Computed values

With ωB97X-D3(BJ), we obtain for the product complex for the gas-phase abstraction reaction MoOCl3 + CH3 → MoOCl2 + CH3Cl (on the triplet surface) a Mo-Cl distance (bond that the reaction breaks) of 2.59 Å, a Mo-Cl Mayer bond order (bond that the reaction breaks) of 0.39, a C-Cl distance (bond that the reaction forms) of 1.79 Å and a C-Cl Mayer bond order (bond that the reaction forms) of 0.90.

Calculations on the reaction Mo(CO)6 → Mo(CO)5* + CO* at a full inhibitor layer of butanoic acid (bound by nPrCOOH → C4H7O* + O* + ½ H2; 3.9 per nm²) on clean (110) surface of molybdenum (10 Pa gas pressure, 1.54 nm² cell) with transition-state theory on r2SCAN+rVV10 (remark: not checked against measurements; an unconfirmed saddle; the inhibitors move aside, over an unknown barrier; with estimated vibrations) yield a log10 of the prefactor of the reaction from the adsorbed state in s⁻¹ (250 °C) of 9.0 and a log10 of the rate constant of the reaction from the adsorbed state in s⁻¹ (250 °C) of -8.2.

With HSE06 on r2SCAN geometries, we obtain for S on C's site at the C core of the basal 90° Shockley partial in SiC [P6_3mc] (4H polytype, Burgers vector 1/3⟨1-100⟩, line along ⟨11-20⟩, glide plane (0001), core structure: glide set, with the double-period reconstruction, one defect per 12.3 Å of line) (remark: not checked against measurements) a most stable charge state (at the core, Fermi level at mid-gap) of 1 e, a most stable charge state (in the bulk, Fermi level at mid-gap) of 2 e, a transition level above the bulk valence band (+2/+1, at the core) of 1.23 eV, a transition level above the bulk valence band (+1/0, at the core) of 1.90 eV, a transition level above the bulk valence band (+2/+1, in the bulk) of 2.59 eV and a transition level above the bulk valence band (+1/0, in the bulk) of 2.80 eV.

With HISS, we obtain for a regular O atom near the interface of amorphous SiO2 on β-Ga2O3(-201) (5.8 Å into the amorphous SiO2 from interface 2, total charge +1, reaction: among the atoms of O-H, a step that breaks O-H and forms O-H) (remark: one path at one site in one model; not checked against measurements) a reaction energy (final less initial state) of 0.30 eV.

Calculations on the gas-phase reaction Si(iBu)Cl3 → SiHCl3 + Me2C=CH2 with CCSD(T)//PBE0-D3(BJ) (remark: not checked against measurements) yield a reaction enthalpy at 298 K of 123.2 kJ/mol.

With r2SCAN, we obtain for Hf0.5Zr0.5O2 in the polar orthorhombic Pca2_1 structure with Al replacing 6.25% and Y replacing 6.25% of the cations, charge-balanced by vacancies on 3.12% of the O sites (fully relaxed, single Hf14Zr14Al2Y2O62 SQS) (remark: not checked against measurements) a calculated band gap (counting any defect levels) of 4.05 eV.

Calculations on Ti [P6_3/mmc] (fully relaxed (10-10)[-12-10] shear deformation) with r2SCAN (remark: in r2SCAN the structure is unstable, or nearly so, even before it's strained) yield a distance between the Ti-Ti neighbours that the load stretches most (at 0% shear strain) of 2.936 Å, a distance between the Ti-Ti neighbours that the load stretches most (at 1.4% shear strain) of 2.954 Å, a distance between the Ti-Ti neighbours that the load stretches most (at 3.5% shear strain) of 2.984 Å, a distance between the Ti-Ti neighbours that the load stretches most (at 7% shear strain) of 3.041 Å, a distance between the Ti-Ti neighbours that the load stretches most (at 8.8% shear strain) of 3.074 Å and a distance between the Ti-Ti neighbours that the load stretches most (at 10.5% shear strain) of 3.116 Å.

With B3LYP-D4/C-PCM with no outer waters, we obtain for aqueous [Zn(C4H4O6)(H2O)5] (octahedral, singlet, ligand bound by 1 carboxyl O, protonated at alcohol O ×2; ligand, in any protonation state: L-tartrate) a bond length from Zn to the ligand's carboxyl O of 2.078 Å, a shortest bond length from Zn to water of 2.119 Å and a longest bond length from Zn to water of 2.150 Å.